{"formula": "SiSn", "sg": "R3m", "case": "-2% biaxial strain in the (0001) plane", "xc": "GGA-PBE", "volume [Å^3/atom]": 27.3}